{"formula": "melt-quenched amorphous (Al2O3)0.342(La2O3)0.219(SiO2)0.312(Ta2O5)0.127", "xc": "HSE06", "remark": "a learned potential made the glass", "theoretical gap with tail states [eV]": 5.55}